Calculated properties

| crystal | symmetry | system | experiment | functional | remark | result |
|---|---|---|---|---|---|---|
| cobalt disilicide | - | (110) slab, about 9 Å thick | - | GGA-PBE | - | work function Φ 4.90 eV |
| corundum-type vanadium sesquioxide(0001) slab | - | 4.8 Å film | - | GGA-PBE | - | DOS near E_F (about ±0.2 eV) 0.653 states/eV per atom; spin polarization ratio near the Fermi energy 97.11 %; max. atomic spin moment m_s 1.901 μB |
| tellurium | - | (001) slab, about 10 Å thick | - | WC | - | work function Φ 4.63 eV |
| TiZnGa₂ | P4/mmm, no. 123 | neutral zinc on the titanium site (Zn_Ti), 32-atom cell, from the pure elements | - | PET-OMAD-S (machine-learned potential) | - | formation energy 2.47 eV |
| Pt₇Au | Fm-3m, no. 225 | - | - | LDA | - | formation energy per atom 0.03 eV atom⁻¹ |
| Hf₃AlN | Cmcm, no. 63 | - | - | PET-OMAD-S (machine-learned potential) | - | formation energy per atom -1.04 eV atom⁻¹ |
| ordered NbAs₀.₅P₀.₅(010) slab | Imm2, no. 44 | 3.4 Å film | - | PW91 | - | VBM depth below vacuum 4.96 eV |
| BiSbTe₃ | R-3m, no. 166 | 2D sheet, 3 layers | - | revPBE+D3(BJ) | - | calculated band gap 0.38 eV |
| hafnium silicate(100) slab | P-42₁m, no. 113 | 4.5 Å film | - | PET-OMAD-S (machine-learned potential) | - | surface energy σ 0.41 J/m² |
| boron phosphide | - | 2D sheet | - | GGA-PBE | - | electron affinity χ 4.22 eV |
| Ga₃V₃N₈ | P-6, no. 174 | oxygen on the nitrogen site (O_N) (next to 3 V), 1 in 16 | - | AM05 | doubtful | DOS near E_F (about ±0.4 eV) 0.256 states/eV per atom |
| CuAl2-type chromium diantimonide | - | neutral antimony on the chromium site (Sb_Cr), 24-atom cell, Cr-rich | - | AM05 | doubtful: it includes the strain energy of another functional's geometry | formation energy 1.86 eV |
| ordered Si₀.₅Ge₀.₅O₂ | C222₁, no. 20 | - | - | GGA-PBE | doubtful: it includes the strain energy of another functional's geometry | formation energy per atom -2.10 eV atom⁻¹ |
| Ti₂CSi | P2₁/m, no. 11 | - | - | PET-OMAD-S (machine-learned potential) | - | atomic volume 12.6 Å³ per atom |
| TaSi₃C₂Ge₂ | Pm, no. 6 | neutral copper in an interstitial position (Cuᵢ), 32-atom cell, from the pure elements | - | r²SCAN | doubtful: it includes the strain energy of another functional's geometry | formation energy -0.11 eV |
| palladium ditelluride | Pa-3, no. 205 | - | PdTe2 (Cd(OH)2 (C6) type, P-3m1): density = 8.3 g/cm³ (single crystal, X-ray density) | GGA-PBE | - | unit cell dimension a 6.690 Å; theoretical density 8.021 g/cc; mean nearest-neighbour distance 2.767 Å; minimum distance between any two atoms 2.767 Å |